Computed values

- amorphous Ga-Zn oxide (Ga:Zn = 5:1), O atom (bonded to 3 Ga; 3.06 Å from the defect) at an O vacancy with one H 2.4 Å away (charge -1; as H on metal; the missing O was bonded to 2 Ga and 1 Zn; the metals nearest to the vacant site are Ga at 1.5 Å, Zn at 1.7 Å, Ga at 2.1 Å, Ga at 2.6 Å and Ga at 2.9 Å): r2SCAN (remark: not checked against measurements; a learned potential made the glass; metals trap two of the electrons; without the cell's charged background, about 0.2 eV higher per unit of positive charge; with the core hole its sign may differ) O 1s binding energy shift without final-state effects, relative to the O average in the defect-free film 0.23 eV, defect-induced initial-state shift in the O 1s binding energy of the same atom -0.43 eV
- zb-Al0.75Sc0.25N with 4.17% P on the anion sublattice, zero external stress, random alloy modelled by one Al36Sc12P2N46 SQS: r2SCAN (remark: not checked against measurements) cell length a 4.539 Å